Calculated properties

Crystal & System & Functional & Remark & Hf 4f7/2 BE (vs. E$_{vac}$ of the adsorbate-free surface, one-point calibration to experiment) [eV] \\
\hline
clean m-HfO$_{2}$(001) & surface Hf atom (bonded to 5 O, and to 2 Cl of the adsorbate; 0.8 Å below the adsorbate-free surface's top heavy atom) beside intact adsorbed Si2Cl6, coverage 0.95 per nm² & PBEsol ΔSCF on r2SCAN+rVV10 geometries & its lab check passed, but had no case like this; the surface is metastable, as it has a lower form; its calibration, in a metal, may not carry over; at best metastable, as a reacted form is lower; less sure for a transition metal in a compound & 21.88 \\